Calculated properties

PBE0-D3(BJ)//ωB97X-D3(BJ) predicts that the gas-phase reaction Al(CH3CH(CH3)O)(CH3)2 + Si(NH2)(OSiH3)3 → Al(NHSi(OSiH3)3)(CH3CH(CH3)O)(CH3) + CH4 (second reactant: a molecular model of an amino group on oxide; surface modeled: silicon oxynitride) (remark: not checked against measurements; the new group bends back onto the metal, which a surface may not allow) has a Δ_rH(298 K) of -133.2 kJ mol⁻¹.